Simulation summary

HSE06 gives Ge2MgO6Sn in R3 a CBM effective mass of 0.34 m_0.
r²SCAN gives TiSn3S4Se4 in P3m1 a CBM effective mass of 0.70 m_0.